Computed values

hexagonal Y3Ni2CuAl3 in P-62m was studied in MACE-MPA-0 (machine-learned potential), where its bulk modulus equals 83 GPa. AgCu2MnSe4 in I-42m was studied in SevenNet-0 (machine-learned potential), where its bulk modulus equals 51 GPa. orthorhombic Ti3AlN in Cmcm was studied in DFT-HSE06, where its bulk modulus equals 162 GPa. monoclinic Mo5Al in C2/m was studied in SevenNet-0 (machine-learned potential), where its bulk modulus equals 210 GPa. Within DFT-PBEsol, HgGa2S2Se2 in C2 is found to have a bulk modulus of 39 GPa. rhombohedral BiInF6 in R-3 was studied in DFT-PBEsol, where its bulk modulus equals 8 GPa. Within DFT-PBEsol, rhombohedral In4Bi3SbO8 in R-3m is found to have a bulk modulus of 124 GPa. MgAl2SeS3 in Cm was studied in DFT-r2SCAN, where its bulk modulus equals 47 GPa. rhombohedral MgYLuNi9 in R3m was studied in DFT-r2SCAN, where its bulk modulus equals 152 GPa. A15 trimolybdenum silicide in Pm-3n was studied in DFT-r2SCAN, where its bulk modulus equals 265 GPa. monoclinic La2Fe2P2N in C2/m was studied in PET-OMat-S (machine-learned potential), where its bulk modulus equals 115 GPa. Within PET-OMAD-S (machine-learned potential), Ca2CdAsSb in Cmc21 is found to have a bulk modulus of 41 GPa.